Computed values

1. CaCoNiSi2 in I-4m2: DFT (r2SCAN) (remark: the magnetic order is undecided) maximum on-site magnetic moment 1.02 Bohr magnetons, volume magnetization μ_0M 0.00 T, magnitude of the spin polarisation P at the Fermi energy 0.00 %, min(E_non-FM) − E_FM -3 meV per magnetic atom